We ran HSE06 on the (110) surface of La2PdGa [P4/mmm] (5.1 Å thin film) and found that its electron work function is 2.59 eV.

When a nickel substitutional on palladium (Ni_Pd) (next to 6 In and 3 U) in UPdIn [P-62m] (Ni doping level: 16.7%) is calculated with HSE06, the DOS within ~0.4 eV of E_F is 0.458 states/eV per atom, the spin polarisation near the Fermi level is 13.90 %, the cell spin magnetic moment is 13.99 μB and the maximum site-projected spin moment is 2.067 μB.

We ran r2SCAN on the (001) surface of TiNb5Mo6 [Immm] (6.8 Å thin film) and found that its DOS within ~0.2 eV of E_F is 1.123 states/eV per atom.

When the (110) surface of CaYIr [F-43m] (7.1 Å film) is calculated with PBEsol (remark: doubtful: the gap is so narrow that the bands may be crossed or inverted), the calculated E_g^dir is 0.140 eV.

We ran PBEsol on SrCuMnSe3 [P21/m] (remark: without LO-TO splitting) and found that its highest phonon wavenumber at q = 0 (without LO–TO splitting) is 237 cm⁻¹.

When the neutral iron vacancy (V_Fe) (site 1 of 4) in Fe15Ni [Pm-3m] (32-atom supercell) is calculated with PBEsol, the DOS within ~0.4 eV of E_F is 0.998 states/eV per atom, the spin polarisation near the Fermi level is 14.15 % and the maximum site-projected spin moment is 2.389 μB.

When the (110) surface of ZnSiSb2 [I-42d] (6.4 Å thin film) is calculated with r2SCAN, the IP is 4.96 eV.

We ran HSE06 on the (100) surface of Mg3WRh4 [I4/mmm] (10.9 Å thin film) and found that its electron work function is 4.41 eV.

We ran PBEsol on the (10-10) surface of TaCo [P63/mmc] (12.9 Å thin film) and found that its DOS within ~0.2 eV of E_F is 1.290 states/eV per atom.

We ran r2SCAN on a neutral zinc antisite on the tin site (Zn_Sn) (site 2 of 2) in MgZnSn3O8 [Cm] (26-atom supercell) and found that its average outward displacement of the defect's nearest neighbors is -0.009 Å and its maximum host-atom displacement is 0.106 Å.

When Co3IrSb4P4 [P1] is calculated with PBEsol, the heat of formation is -0.48 eV/atom.

Experimentally, undoped Ag2ZnGeS4 (tetragonal, I-42m) has a band gap of 2.5 eV. We ran PBE0 on a mercury substitutional on zinc (Hg_Zn) in wurtzite-stannite Ag2ZnGeS4 (1 out of 4) and found that its calculated largest energy gap near the Fermi level is 2.435 eV and its calculated energy gap between occupied and unoccupied states is 2.435 eV.